Crystal, Space group, System, Method, Mean distance to the nearest neighbour [Å], Shortest distance from Hf to its first shell of neighbours [Å], Longest distance from Hf to its first shell of neighbours [Å]
AlNbHf2, Cmcm, "uniaxial strain ∥ [001]: -3%, transverse dimensions constant", r2SCAN meta-GGA, 2.881, 2.869, 3.309